First-principles data

Ti3MoB4 (Pm)
functional: DFT-r2SCAN
DOS(EF): 0.39 per eV per atom

monoclinic Ge3MoF9 (Cc, no. 9)
functional: r2SCAN+U
shear modulus G: 5.2 GPa
elastic modulus: 13.6 GPa
Poisson's ratio: 0.31
crystallographic density Dx: 3.60 g/cm³
modulus of hydrostatic compression: 10.3 GPa
universal anisotropy index (5G_V/GR + KV/KR − 6): 6.9

PbGaF5 (C2/c)
functional: r2SCAN shifted to the HSE06 gap
long-wavelength index of refraction: 1.60
ion-clamped dielectric constant: 2.56
index of refraction at 589 nm: 1.62
long-wavelength refractive-index anisotropy: 0.023
Δn at 589 nm: 0.023
Abbe's number: 47

Cu7As (Pmmn)
functional: r2SCAN+rVV10
ΔHf: 0.0 eV/atom

rhombohedral PaOI (R-3m, no. 166)
functional: r2SCAN+rVV10
magnetic moment per atom: 0.0 μB per atom

tetragonal actinium bismuth oxide (AcBiO4) (I4_1/a, no. 88)
functional: DFT-r2SCAN
basal-plane hole effective mass: 8.2 m_0
c-axis hole effective mass: 5.5 m_0

trigonal SbS (P-3m1, no. 164)
functional: DFT-HSE06
computed electronic band gap: 0.0 eV

tetragonal lanthanum zinc silicide (LaZnSi2) (I4_1/amd, no. 141)
functional: DFT-r2SCAN
ΔHf: -0.5 eV/atom

orthorhombic intermetallic Pd5Au6Zn (Immm, no. 71)
functional: DFT-r2SCAN
volume-specific absorption cross-section σ_abs/V of a small sphere in H₂O (400–700 nm): 20 μm²/μm³
volume-specific absorption cross-section σ_abs/V of a small sphere in H₂O (700–1350 nm): 5.5 μm²/μm³

LaCrC2 (Amm2)
functional: DFT-r2SCAN
elastic tensor component C44: 51.1 GPa
elastic tensor component C55: 64.4 GPa
elastic tensor component C66: 71.2 GPa

tetragonal rubidium manganese chloride (Rb4Mn3Cl10) (I4/mmm, no. 139)
functional: r2SCAN+U+rVV10
K0: 31 GPa

D019 LaAl3
functional: DFT-r2SCAN
average partial charge on lanthanum by Bader partitioning: 1.24 e
average partial charge on aluminum by Bader partitioning: -0.41 e